- monoclinic NbTiWSi6 [P2]: PET-OMAD-S (machine-learned potential) lowest zone-center optical phonon frequency (negative if imaginary) 139.8 1/cm
- hexagonal SrPd2In [P63/mmc], -0.5% uniaxial strain along [11-20]: PET-OMat-S (machine-learned potential) lowest zone-center optical phonon frequency (negative if imaginary) 37.87 1/cm
- monoclinic MgB2SeS3 [Cm], +2.25% biaxial strain in the (100) plane: r2SCAN meta-GGA lowest zone-center optical phonon frequency (negative if imaginary) 95.45 1/cm
- monoclinic Ga4NPAs2 [Pm]: GFN1-xTB (tight binding) lowest zone-center optical phonon frequency (negative if imaginary) 52.22 1/cm